{"formula": "tetragonal TiCo₂Al₃", "sg": "P4/mmm", "case": "(110)-oriented surface, 6.0 Å film", "xc": "r²SCAN", "surface energy [J/m2]": 2.24}